Calculated properties

Calculations on the Al-Mg pair (Al$_{In}$–Mg$_{In}$) in cubic In$_2$O$_3$ (charge 0, spin 1/2, on the In site with 6 O at a mean 2.18 Å and the In site with 6 O at a mean 2.19 Å, about C1 symmetry, nucleus: In with 6 O at 2.12 to 2.26 Å, 2.26 Å from the atom with the most spin) with HSE06 (remark: a lower, rearranged state exists; the isotropic part lacks core polarization) yield an isotropic ¹¹⁵In hyperfine coupling a of -104 MHz and an axial ¹¹⁵In hyperfine coupling b (A∥ = a + 2b) of -2.67 MHz.